Task: estimate the r2SCAN result for hydrogen interstitial (H_i) in low-density amorphous InGaZnO<sub>4</sub>, density 5.24 g/cc (q = -1, d(H–Ga) = 1.65 Å, d(H–In) = 1.96 Å, d<sub>min</sub>(H···O) = 2.48 Å) (remark: a learned potential made the glass; this method's wavenumbers just missed their lab check).
Answer: highest harmonic wavenumber of H 1748 cm-1 and Bader charge of H -0.47 e